Compound & Symmetry & Theory & Quadrupole coupling size (Cr) [MHz] & Highest NQR line (Cr) [MHz] & Field gradient Vzz (U) [×10²¹ V/m²] & Field gradient's asymmetry (U) & Field gradient Vzz (N) [×10²¹ V/m²] & Field gradient's asymmetry (N) \\
\hline
RbCrUO6(NO3) & P21/c & r2SCAN & 4.01 & 2.25 & 98.3 & 0.16 & 0.62 & 0.12 \\